Calculations on AgPb3Br6Cl2 (C2/m) with r2SCAN+rVV10 yield a theoretical band-gap energy (incl. SOC) of 0.00 eV.
With DFT (r2SCAN), we obtain for Y3MgAg (No. 63) a theoretical bandgap of 0.00 eV.
Calculations on Sc2TiAl (No. 123) with DFT (r2SCAN) yield an electric field gradient V_zz at Sc of 0.71 ×10²¹ V/m², an EFG asymmetry parameter η at the Sc site of 0.22, an absolute value of the nuclear quadrupole coupling constant of scandium of 3.77 MHz, a Sc NQR frequency ν_NQR (highest line) of 0.803 MHz, an electric field gradient V_zz at Ti of -2.84 ×10²¹ V/m² and an EFG asymmetry parameter η at the Ti site of 0.00.
Calculations on CsK2Cu3P2 (No. 166) with r2SCAN+rVV10 yield a splitting of the top two valence bands of 0.00 eV.